Al8Mo3 (space group C2/m), 0.2 at.% excess Al, cell with β = 101° / r2SCAN + dilute-defect thermodynamics (remark: this method missed its lab check on diffusion in compounds; a lower path may exist; uses lower magnetic states in which it wasn't relaxed) / Ea,eff for V_Mo-mediated diffusion along [001] at 300 °C (formation + migration): 4.86 eV / effective activation energy for diffusion along c via the Al antisite-vacancy pair at 300 °C (formation + migration): 5.66 eV / effective activation energy for divacancy-mediated diffusion along the c axis at 300 °C (formation + migration): 5.94 eV
molybdenum silicide Mo3Si (space group Pm-3n, #223), off-stoichiometric, +0.2 at.% Si / RPBE + dilute-defect thermodynamics (remark: the same calculation in r2SCAN missed its lab check on diffusion in compounds) / Q_eff (E_f + Em) for diffusion via Mo vacancies at 300 °C: 2.68 eV / Q_eff (E_f + Em) for diffusion via Si vacancies at 300 °C: 8.25 eV / Ea = E_f + Em for diffusion mediated by Mo antisite-vacancy pairs at 300 °C, effective value: 11.09 eV / Ea = E_f + Em for diffusion mediated by Si antisite-vacancy pairs at 300 °C, effective value: 2.74 eV / effective activation energy for divacancy-mediated diffusion at 300 °C (formation + migration): 7.41 eV / Ea = E_f + Em for diffusion by the Mo interstitial mechanism at 300 °C, effective value: 8.19 eV